Calculated properties

We ran r2SCAN+rVV10 on the etch step (*O)3SiH + H2O(g) → (*O)2SiH(OH) + *OH (H2O breaking the Si-O back bond) on α-cristobalite SiO₂(101) surface with 4.9 Si-H groups per nm² (A_cell = 1.63 nm²) (remark: charges from the smooth valence density) and found that its net Bader charge on the Si atom involved in the reaction at the transition state is 3.11 e and its net Bader charge on the H atom involved in the reaction at the transition state is 0.67 e.